{"formula": "amorphous In-Ga-Zn oxide (In:Ga:Zn = 2:1:2)", "case": "O atom (neighbours In at 2.06 Å (which has 6 O), In at 2.08 Å (5 O), Zn at 2.09 Å (5 O), Zn at 2.20 Å (5 O)), defect-free, quenched sample 5, 1 eV broadening, energy scale calibrated to ZnO's measured peak", "xc": "r²SCAN with a full core hole", "remark": "not checked against measurements; a learned potential made the glass", "peak absorption cross section at the oxygen K edge (1st peak out of 3) [Mb]": 0.93, "O K-edge XAS peak cross-section (peak 2 of 3) [Mb]": 0.68, "O K-edge XANES peak cross-section (peak 3 of 3) [Mb]": 0.66}
{"formula": "amorphous InGaZnO_x (In/Ga/Zn molar ratio 1/1/2)", "case": "O atom (neighbours Ga at 1.86 Å (which has 4 O), Zn at 2.06 Å (4 O), In at 2.12 Å (6 O), In at 2.23 Å (6 O)), defect-free quenched configuration #5, spectral broadening 1 eV, measured ZnO peak used as the energy calibration standard", "xc": "r²SCAN with half a core hole", "remark": "not checked against measurements; a learned potential made the glass", "peak absorption cross section at the oxygen K edge (1st peak out of 2) [Mb]": 1.20, "O K-edge XAS peak cross-section (peak 2 of 2) [Mb]": 1.09}
{"formula": "amorphous InGaZnO_x (In/Ga/Zn molar ratio 3/2/1)", "case": "O atom (neighbours Ga at 1.80 Å (which has 4 O), Zn at 1.91 Å (5 O), Zn at 1.92 Å (4 O)), defect-free quenched configuration #5, spectral broadening 1 eV, measured ZnO peak used as the energy calibration standard", "xc": "r²SCAN with a full core hole", "remark": "not checked against measurements; a learned potential made the glass", "peak absorption cross section at the oxygen K edge (1st peak out of 2) [Mb]": 1.31, "O K-edge XAS peak cross-section (peak 2 of 2) [Mb]": 0.64}
{"formula": "a-InGaZnO4 (low density, 4.75 g/cc)", "case": "O atom (neighbours Zn at 1.89 Å (which has 4 O), In at 2.07 Å (5 O), In at 2.23 Å (5 O)), defect-free quenched configuration #6, spectral broadening 1 eV, measured ZnO peak used as the energy calibration standard", "xc": "r²SCAN with a full core hole", "remark": "not checked against measurements; a learned potential made the glass", "peak absorption cross section at the oxygen K edge (1st peak out of 4) [Mb]": 0.85, "O K-edge XAS peak cross-section (peak 2 of 4) [Mb]": 0.83, "O K-edge XANES peak cross-section (peak 3 of 4) [Mb]": 0.66, "oxygen K-edge X-ray absorption cross section at peak 4 of 4 [Mb]": 0.35}
{"formula": "amorphous In-Ga oxide (In:Ga = 2:1)", "case": "O atom (neighbours Ga at 1.87 Å (which has 4 O), Ga at 1.88 Å (4 O), In at 2.15 Å (5 O); 1.97 Å from the defect) at an O vacancy (charge 0; the missing O was bonded to 3 In and 1 Ga; nearest metals In at 1.7 Å, In at 2.0 Å, Ga at 2.2 Å, In at 2.7 Å and Ga at 3.3 Å), 1 eV broadening, energy scale calibrated to ZnO's measured peak", "xc": "r²SCAN with a full core hole", "remark": "not checked against measurements; a learned potential made the glass; includes a lasting rearrangement of the glass", "peak absorption cross section at the oxygen K edge (1st peak out of 2) [Mb]": 1.46, "O K-edge XAS peak cross-section (peak 2 of 2) [Mb]": 0.60}
{"formula": "amorphous In-Ga mixed oxide with a molar In-to-Ga ratio of 1:5", "case": "O atom (neighbours Ga at 1.89 Å (which has 4 O), Ga at 1.89 Å (4 O), Ga at 1.91 Å (5 O)), defect-free quenched configuration #1, spectral broadening 1 eV, measured ZnO peak used as the energy calibration standard", "xc": "r²SCAN with a full core hole", "remark": "not checked against measurements; a learned potential made the glass", "peak absorption cross section at the oxygen K edge (1st peak out of 4) [Mb]": 1.27, "O K-edge XAS peak cross-section (peak 2 of 4) [Mb]": 0.97, "O K-edge XANES peak cross-section (peak 3 of 4) [Mb]": 0.92, "oxygen K-edge X-ray absorption cross section at peak 4 of 4 [Mb]": 0.39}
{"formula": "amorphous Ga-Zn mixed oxide with a molar Ga-to-Zn ratio of 2:1", "case": "O atom (neighbours Ga at 1.87 Å (which has 4 O), Ga at 1.89 Å (4 O), Ga at 2.15 Å (5 O)), defect-free quenched configuration #5, spectral broadening 1 eV, measured ZnO peak used as the energy calibration standard", "xc": "r²SCAN with a full core hole", "remark": "not checked against measurements; a learned potential made the glass", "peak absorption cross section at the oxygen K edge (1st peak out of 2) [Mb]": 1.23, "O K-edge XAS peak cross-section (peak 2 of 2) [Mb]": 0.92}
{"formula": "amorphous In-Zn mixed oxide with a molar In-to-Zn ratio of 1:2", "case": "O atom (neighbours Zn at 2.03 Å (which has 5 O), In at 2.09 Å (3 O), In at 2.11 Å (5 O), Zn at 2.14 Å (4 O); 2.93 Å from the defect) at an O vacancy (charge 0; the missing O was bonded to 3 In and 1 Zn; nearest metals In at 1.2 Å, Zn at 2.1 Å, In at 2.3 Å, In at 3.1 Å and In at 3.2 Å), broadened by 1 eV, energy scale aligned to the experimental peak of ZnO", "xc": "LAK with a full core hole on r²SCAN geometries", "remark": "not checked against measurements; a learned potential made the glass; the structure isn't a minimum in HSE06", "peak absorption cross section at the oxygen K edge (1st peak out of 2) [Mb]": 1.06, "O K-edge XAS peak cross-section (peak 2 of 2) [Mb]": 0.43}